Calculated properties

rev-vdW-DF2 gives the InSe/InSe bilayer at 0° twist with its top layer translated halfway from AbbA BccB to AbbA CaaC registry (planes listed from the bottom, A/B/C for anions, doped via symmetric top and back gates, Fermi-Dirac smearing of 300 K, atomic coordinates frozen) (remark: not checked against measurements) an electronic free energy relative to AbbA BccB stacking with 3×10¹³ holes per cm² of 19.81 meV per unit cell, an electronic free energy relative to AbbA BccB stacking with 1×10¹³ holes per cm² of 19.92 meV per unit cell, an electronic free energy relative to AbbA BccB stacking with 0.3×10¹³ holes per cm² of 19.87 meV per unit cell, an electronic free energy relative to AbbA BccB stacking with no carriers of 19.84 meV per unit cell, an electronic free energy relative to AbbA BccB stacking with 0.3×10¹³ electrons per cm² of 19.86 meV per unit cell and an electronic free energy relative to AbbA BccB stacking with 1×10¹³ electrons per cm² of 19.85 meV per unit cell.